Calculated properties

r2SCAN+rVV10 predicts that NaGaTe2 (I4/mcm) has a mean atoms-in-molecules (AIM) basin volume for Na of 10.8 Å³, a mean atoms-in-molecules (AIM) basin volume for Ga of 16.6 Å³ and a mean atoms-in-molecules (AIM) basin volume for Te of 43.0 Å³.

DFT-r2SCAN predicts that SrAl3(BO3)4 (R32) has a magnitude of the Al quadrupole coupling constant of 4.47 MHz and a highest nuclear quadrupole resonance frequency of aluminum of 1.34 MHz.

r2SCAN+rVV10 gives CsZnCrTe3 (P21/m) an average net Bader charge per Cs atom of 0.77 e, an average net Bader charge per Zn atom of 0.55 e, an average net Bader charge per Cr atom of 1.04 e and an average net Bader charge per Te atom of -0.79 e.

DFT-r2SCAN gives ordered Ba$_{0.2}$Sr$_{0.5}$Ca$_{0.3}$ (C2/m, No. 12) a cell volume per atom of 55 A^3/atom.